Calculated properties

Bis(ethylcyclopentadienyl)ruthenium adsorbed on a full inhibitor layer of acetic acid (bound by AcOH + OH* → C2H3O2* + H2O; 5.6 per nm²), less one molecule per cell, on Cu native-oxide surrogate, Cu2O(100) with 5.6 bridging OH per square nanometer (in-plane cell area 1.43 nm², pressure of the gas 10 Pa) was studied in transition-state theory on r²SCAN+rVV10 (remark: not checked against measurements; with estimated vibrations), where its log₁₀ of the equilibrium fractional surface coverage of the undissociated molecule at 250 °C, reactions excluded equals -8.1.

the amorphous form of GaF3 (1.39 nm² surface cell) was studied in r²SCAN+rVV10 (remark: one site of one small amorphous model), where its energy of the slab's highest occupied electronic state, with the vacuum level at zero equals -9.67 eV and its E_CBM − E_vac of the slab equals -5.37 eV.

Within transition-state theory on r²SCAN+rVV10, RuO4 adsorbed on a full inhibitor layer of ethanol (bound by EtOH → C2H5O* + ½ H2; 6.7 per nm²) on bare TiN(100) (1.78 nm² cell) (remark: not checked against measurements; its electronic state is in doubt; the adsorbed precursor is ionized, so this holds only at about one per cell; with estimated vibrations) is found to have an Arrhenius activation energy of molecular desorption at 250 °C of 0.98 eV, a log10(ν_des / s⁻¹) for desorption of the intact molecule at 250 °C of 15.4, a log10 k_des (k_des in s⁻¹) for desorption of the intact molecule at 150 °C of 3.7, a log10 k_des (k_des in s⁻¹) for desorption of the intact molecule at 250 °C of 6.0 and a log10 k_des (k_des in s⁻¹) for desorption of the intact molecule at 350 °C of 7.5.

The band of the bend of OH bonded to Si (the lower in wavenumber of 2 such; 11 modes per cell) on OH-functionalized 4H-SiC(0001) with one group per top-layer Si atom (cell area 1.0 nm²) was studied in PBEsol (remark: not checked against measurements; an idealized termination), where its IR band intensity per simulation cell (electric field along the surface normal) equals 0.0 km/mol.

Within HSE06-D3(BJ)//r²SCAN+rVV10 with a ωB97M-V cluster correction, the etch step (*O)2Si(OH)2 + H3PO4(g) → (*O)Si(OH)2(OPO(OH)2) + *OH (H3PO4 breaking the Si-O back bond; once the site has reacted with 1 H2O) on amorphous SiO2 with a surface OH density of 4.1 nm⁻² (Si site with initial Si-O bond lengths of 1.61, 1.63, 1.63 and 1.63 Å, cleavage of the 1.63 Å bond, 1.45 nm² surface cell) (remark: not checked against measurements; one patch of a glass that a learned potential made; one site of one small amorphous model; the surface is metastable, as it has a lower form) is found to have a ΔE_ads prior to reaction (< 0 when bound) of -1.44 eV and an E(product) − E(separated reactants) of -0.93 eV.

Within HSE06, V_S-O_S in sphalerite (ZnS) (in the most stable geometry along its diffusion pathway) (remark: a rival form or path lies close; not checked against measurements) is found to have a defect relaxation volume for q = 0 of -36.9 Å^3.

Within r2SCAN, an O atom (neighbours In at 2.10 Å (which has 5 O), In at 2.12 Å (5 O), In at 2.20 Å (5 O); 5.63 Å from the defect) at an O vacancy holding one H (charge 0; as H on metal; the missing O was bonded to 2 In, 1 Ga and 1 Zn; nearest metals Zn at 2.0 Å, In at 2.3 Å, In at 2.3 Å, Ga at 2.3 Å and Ga at 3.3 Å) in In-Ga-Zn oxide (amorphous, 4:1:1 metal atomic ratio) (remark: a learned potential made the glass; it may ionize in a larger cell; this form is never the stable one in HSE06) is found to have a local s spin magnetization inside the PAW sphere of 0.007 electrons and a p-projected spin density integrated over the atomic PAW sphere of 0.042 electrons.

The reaction HfCp(NMe2)3 → Hf(C5H5)(NMe2)2* + NMe2* (HfCp(NMe2)3 = (cyclopentadienyl)tris(dimethylamido)hafnium) at a full inhibitor layer of pyridine (bound by pyridine → C5H4N* + ½ H2; 4.7 per nm²) on bare (110) face of tungsten (in-plane cell area 1.48 nm², pressure of the gas 10 Pa) was studied in transition-state theory on r²SCAN+rVV10 (remark: not checked against measurements; from a constrained structure, not a true saddle; the final products' energy is unknown; with estimated vibrations), where its log10(r_net / s⁻¹) per site at 150 °C, competing reactions neglected equals -63.0, its log10(r_net / s⁻¹) per site at 250 °C, competing reactions neglected equals -52.3 and its log10(r_net / s⁻¹) per site at 350 °C, competing reactions neglected equals -45.0.

Within optB88-vdW//r²SCAN+rVV10, the reaction O-H* + HfCp2Me2 → O-Hf(C5H5)Me2* + CpH (HfCp2Me2 = bis(cyclopentadienyl)dimethylhafnium) at a full inhibitor layer of (dimethylamino)trimethylsilane (bound by SiMe3(NMe2) + H* → SiC3H9* + C2H7N; 2.5 per nm²) on amorphous HfO2 with 6.7 OH/nm² (1.19 nm² supercell) (remark: not checked against measurements; one patch of a glass that a learned potential made) is found to have an energy of the adsorbed products relative to the separated reactants of 0.36 eV and an overall reaction energy, separated reactants to separated products of 0.76 eV.

An O vacancy holding one H (charge 0; as H on metal; the missing O was bonded to 5 Zn; nearest metals Zn at 2.0 Å, Zn at 2.2 Å, Zn at 2.2 Å, Zn at 2.4 Å and Zn at 2.4 Å) in amorphous Ga-Zn oxide (Ga:Zn = 1:5) was studied in r2SCAN (remark: not checked against measurements; a learned potential made the glass; it may ionize in a larger cell; this form is never the stable one in HSE06), where its RMS field spread σ_B of the whole In, Ga and H EPR hyperfine pattern about its center of gravity equals 6.7 mT, its overall ESR hyperfine broadening from In, Ga and H nuclei (standard deviation σ, single dominant nucleus excluded) equals 2.0 mT and its normalized participation ratio of the spin density (~150-atom cell) equals 0.065.

Within LAK with a full core hole on r²SCAN geometries, an O atom (neighbours Zn at 1.92 Å (which has 4 O), Zn at 2.03 Å (4 O), In at 2.09 Å (6 O), In at 2.28 Å (6 O); 1.77 Å from the defect) at an O vacancy (charge +2; the missing O was bonded to 1 In, 1 Ga and 2 Zn; nearest metals Zn at 1.6 Å, In at 2.3 Å, Zn at 2.3 Å, Ga at 2.7 Å and In at 3.4 Å) in amorphous phase of InGaZnO4 (270 K/ps quench) (remark: such values missed their lab check; a learned potential made the glass) is found to have an oxygen K-edge absorption threshold shift ΔE relative to the same atom in the absence of the defect of 0.50 eV and a shift in the center of gravity of the O K-edge absorption relative to the same atom without the defect of -0.03 eV.

Ta (Im-3m) (under uniaxial tension along [211], all other stress components relaxed) was studied in r2SCAN, where its lowest phonon frequency at 15% tensile strain (small-supercell wavevectors, translational modes excluded, negative if imaginary) equals -0.20 THz.